First-principles data

r2SCAN-D4//PBE0-D3(BJ) predicts that the gas-phase reaction SnCl3(NHiPr) → SnHCl3 + HN=CMe2 (remark: not checked against measurements) has an activation enthalpy at 298 K (one step) of 189.3 kJ/mol.
r2SCAN predicts that an H atom (neighbours In at 1.91 Å (which has 4 O), In at 1.93 Å (6 O); nearest O at 2.54 and 2.57 Å) at interstitial H (charge -1; as H on metal; nearest metals In at 1.9 Å, In at 1.9 Å, Ga at 2.5 Å, Ga at 2.6 Å and In at 3.2 Å) in amorphous In-Ga oxide (In:Ga = 2:1) (remark: such values missed their lab check, which had only other elements; a learned potential made the glass; usually not the lowest form at this charge; includes a lasting rearrangement of the glass) has a quadrupole coupling C_Q of ²H of 0.034 MHz and a field-gradient asymmetry η of 0.75.
rev-vdW-DF2 gives an ordered monolayer of the thiol C4H10S (R-SH → RS* + H*, R = butyl, H* on a surface anion) on clean anatase TiO$_2$(101) surface (2.58 molecules per nm², 1 per cell) (remark: not checked against measurements; protons moved, so the layer isn't quite the equation's product) a reaction energy per molecule (from the uncoated surface and the gas, negative if favourable) of -1.10 eV and a reaction energy per area (from the uncoated surface and the gas, negative if favourable) of -2.9 eV/nm².
PBEsol predicts that S substituting for Mo at the coincidence interface of tetragonal MoSi2(110) with Si-terminated 3C-SiC(111) (one solute atom per 0.71 nm², matched at 4:9 surface cells, rotated by 0.1°, SiC strained by -2% and -2.3%) (remark: the same calculation in r2SCAN missed its lab check; an idealized interface, with no sites tried inside the SiC; includes a transfer of charge that parted faces wouldn't have) has a Rice-Wang change in the work of separation per solute atom (negative if embrittling) (solute on the SiC fracture surface) of -3.10 eV.
optB88-vdW//rev-vdW-DF2 predicts that the surface dissociation step SiHCH2CHCH2* + * → SiCH2CHCH2* + H* on Ni/Si-terminated NiSi(111) (remark: not checked against measurements; the surface itself rearranges; a pose that displaces a surface atom is lower) has a reaction energy (each species adsorbed separately) of -0.16 eV.
ωB97M-V//ωB97X-D3(BJ) predicts that the gas-phase dissociation InH(OMe) → In(OMe) + H (remark: not checked against measurements) has a bond dissociation energy at 0 K of 0.89 eV.
PBE0-D3(BJ)/SMD//B3LYP-D4 predicts that aqueous Si–H hydrolysis on silicon with H$_3$PO$_4$ as promoter (cluster model: Si(SiH$_3$)$_3$-H) (3 further explicit waters, etchant at 1 mol/L, direct path with no adduct) (remark: this method missed its lab check; the change with temperature is unreliable) has a log10 of the Eyring rate per bond in s⁻¹ (80 °C, 1 mol/L of etchant) of -9.6 and a log10 of the Eyring rate per bond in s⁻¹ (160 °C, 1 mol/L of etchant) of -7.4.
HSE06-D3(BJ)//r2SCAN+rVV10 with a CCSD(T) cluster correction gives the etch step (*N)2(*NH)SiBr + HF(g) → (*N)2SiBrF···*NH2 (HF adding across the Si-N back bond (to *NH)) on β-Si$_3$N$_4$(0001) surface with 6.0 NH$_2$ groups and 6.0 NH groups per nm² (1.50 nm² cell) (remark: not checked against measurements) an adsorption energy before reaction (negative if bound) of -0.60 eV.
ωB97M-V/C-PCM//B3LYP-D4 with no outer waters predicts that [Pd(H$_2$O)$_4$]²⁺(aq) + C$_2$H$_3$N$_3$(aq) ⇌ [Pd(C$_2$H$_3$N$_3$)(H$_2$O)$_3$]²⁺(aq) + H$_2$O (ligand, in any protonation state: 1,2,4-triazole) (remark: the same calculation in ωB97M-V/SMD missed its lab check) has a log10 of the binding constant at 25 °C of 13.5.
harmonic transition-state theory on RPBE//rev-vdW-DF2 predicts that the reaction Al(acac)Cl* → AlCl* + acac* on Al/Co-terminated CoAl(110) (acac: acetylacetonate) (remark: the program warned about an electronic state; DFT didn't follow the whole path) has a log10 of the forward rate constant in s⁻¹ (200 °C) of 4.4, a log10 of the forward rate constant in s⁻¹ (300 °C) of 6.0 and a log10 of the forward rate constant in s⁻¹ (400 °C) of 7.1.
r2SCAN ΔSCF on r2SCAN+rVV10 geometries gives a C atom (bonded to H, O and 2 C) of intact adsorbed iPrOH on a-Al$_2$O$_3$ (7.2 F/nm²) (coverage 0.90 per nm²) (remark: its lab check passed, but had no case like this; one small patch, and a learned potential made the glass; the surface is metastable, as it has a lower form) a core-level C 1s binding energy (from the vacuum level of the adsorbate-free surface, calibrated to one measured line) of 293.45 eV.
transition-state theory on r2SCAN+rVV10 predicts that the reaction CoCp2 → Co(C5H5)* + C5H5* (CoCp2 = bis(cyclopentadienyl)cobalt) on Cu2O(100) with 5.6 bridging OH per nm² (a model of copper's native oxide) (1.43 nm² cell, gas at 10 Pa) (remark: this method missed its lab check on sticking probabilities; a higher saddle may lie on the way; a lower path may exist; a spin crossing wasn't calculated; its electronic state is in doubt; the product can fall back, so it assumes a further step that takes 1 s; with estimated vibrations) has a log10 of the net rate per site in s⁻¹, ignoring competing reactions (150 °C) of -18.9, a log10 of the net rate per site in s⁻¹, ignoring competing reactions (250 °C) of -18.0, a log10 of the net rate per site in s⁻¹, ignoring competing reactions (350 °C) of -17.4 and a log10 of the net rate per site in s⁻¹, ignoring competing reactions (450 °C) of -16.9.